N3Nb2V4Zn3 in C2/c | DFT (r2SCAN) | number of electrons in occupied 2p states per N atom 4.1 | centroid of the occupied N 2p PDOS (EF = 0) -6.39 eV